Computed values

CsTbSiS4 in P212121
functional: r2SCAN and r2SCAN+rVV10
static dielectric constant ε_0: 8.9